monoclinic HfO2, In replacing Hf, charge 0, spin 1/2, about C1 symmetry, nucleus: Hf with 7 O at 2.05 to 2.25 Å, 2.11 Å from the atom with the most spin by r2SCAN on HSE06 geometries (remark: a lower, rearranged state exists; the isotropic part lacks core polarization) -> isotropic component of the ¹⁷⁷Hf hyperfine tensor -15.7 MHz, dipolar ¹⁷⁷Hf hyperfine coupling constant T (A∥ = a_iso + 2T) -0.56 MHz